First-principles data

## platinum tin selenide PtSnSe [Pca21, no. 29]
r²SCAN results
mass density: 10.35 g/cc
formation energy with respect to competing phases: -105 meV atom⁻¹
cohesive energy: 4.44 eV/atom

## BaSiSe3 [Cmc21]
r²SCAN+rVV10 results
mass density: 4.75 g/cc
formation energy with respect to competing phases: 24 meV atom⁻¹
cohesive energy: 4.36 eV/atom

## bismuth selenochloride [Pnma, no. 62]
r²SCAN+rVV10 results
mass density: 6.63 g/cc
formation energy with respect to competing phases: 70 meV atom⁻¹
cohesive energy: 2.94 eV/atom

## silver copper iodide AgCuI2 [F-43m, no. 216]
r²SCAN+D4 results
mass density: 5.76 g/cc
formation energy with respect to competing phases: 39 meV atom⁻¹

## lithium lead chloride LiPbCl3 [R3c, no. 161]
r²SCAN+rVV10 results
mass density: 4.50 g/cc
formation energy with respect to competing phases: 36 meV atom⁻¹
cohesive energy: 3.42 eV/atom

## cesium lithium tungstate [Cc, no. 9]
r²SCAN results
mass density: 4.48 g/cc
formation energy with respect to competing phases: -25 meV atom⁻¹
cohesive energy: 5.51 eV/atom

## potassium lead selenide K2Pb2Se3 [I213, no. 199]
r²SCAN results
mass density: 5.57 g/cc
cohesive energy: 3.06 eV/atom

## nickel palladium antimonide NiPdSb2 [P-3m1, no. 164]
GGA-PBEsol results
mass density: 9.19 g/cc
density of states at the Fermi level: 0.46 per eV per atom